Calculated properties

Task: estimate the rev-vdW-DF2 result for Ag<sub>2</sub>PbSbI (space group P3m1, no. 156) (remark: without LO-TO splitting).
Answer: highest Γ-point phonon frequency 157 1/cm

Q: What does SevenNet-l3i5 (machine-learned potential) give for Mg<sub>4</sub>CuGaO<sub>6</sub> (magnesium copper gallium oxide) (space group P2/m, no. 10) (remark: without LO-TO splitting)?
A: The highest Γ-point phonon frequency is 583 1/cm.